interstitial sulfur beneath the stepped Rh(211) surface, most stable subsurface site at depths of 2.15 to 4.3 Å, 1.4 S per nm² / r2SCAN+rVV10 on rescaled rev-vdW-DF2 geometries (remark: the same calculation in rev-vdW-DF2 missed its lab check on pure metals; the slab may have a lower magnetic state; metastable, as a structure with a displaced host atom lies lower) / absorption energy (S referenced to gas-phase H$_2$S − H$_2$, negative = exothermic): 2.01 eV / energy difference ΔE with respect to S at the surface adsorption site: 4.79 eV
interstitial H in the subsurface of Si/Ti-terminated TiSi(210), axes b < c < a, 1.0 H atoms/nm², most stable site up to 2.15 Å deep / r2SCAN+rVV10 on rescaled rev-vdW-DF2 geometries (remark: the same calculation in rev-vdW-DF2 missed its lab check on pure metals) / E$_{abs}$ = E(host + H) − E(host) − ½ E(H$_2$, gas): -0.17 eV / energy difference ΔE with respect to H at the surface adsorption site: 0.10 eV
subsurface interstitial P under the Nb(110) surface, 1.6 P atoms/nm², most stable site 2.15 to 4.3 Å deep / rev-vdW-DF2 (remark: this method missed its lab check on pure metals) / incorporation energy of P with μ_P = E(PH$_3$) − 3/2 E(H$_2$) (gas-phase molecules, negative when exothermic): -0.18 eV / energy difference ΔE with respect to P at the surface adsorption site: 2.07 eV
interstitial chlorine just below the silicon-terminated (011) surface of IrSi, lattice setting b < a < c, 1.3 × 10¹⁴ Cl atoms/cm², most stable site at depth 2.15–4.3 Å / RPBE on rescaled rev-vdW-DF2 geometries (remark: the same calculation in rev-vdW-DF2 missed its lab check on pure metals; a whole plane shifted sideways, so it may depend on the slab's size; metastable, as a structure with a displaced host atom lies lower) / Cl absorption energy relative to gas-phase HCl − ½ H$_2$ (negative = exothermic): 5.13 eV / energy difference ΔE with respect to Cl at the surface adsorption site: 6.21 eV
subsurface interstitial B under the Si-terminated MnP-type RhSi(011) surface, axes b < a < c, 1.3 B atoms/nm², most stable site 2.15 to 4.3 Å deep / r2SCAN+rVV10 on rescaled rev-vdW-DF2 geometries (remark: the same calculation in rev-vdW-DF2 missed its lab check on pure metals) / incorporation energy of B with μ_B = E(BH$_3$) − 3/2 E(H$_2$) (gas-phase molecules, negative when exothermic): 0.26 eV / energy difference ΔE with respect to B at the surface adsorption site: 0.27 eV